First-principles data

crystal & space group & case & method & remark & result \\
\hline
BaSrZr$_{2}$O$_{6}$ & P4/mmm, #123 & (001)-plane biaxial strain: -4.5% & PBE & doubtful & hole conductivity effective mass (directional harmonic mean) 1.206 mₑ \\
Ta$_{2}$VMn & P2/m, #10 & (001)-plane biaxial strain: -2% & PBE & - & electronic DOS in a window of about ±0.2 eV centered on the Fermi energy 1.004 states/eV per atom; mean Fermi speed 3.623 10⁵ m/s; ⟨σ$_{∥}$⟩ (tension positive) -5.155 GPa \\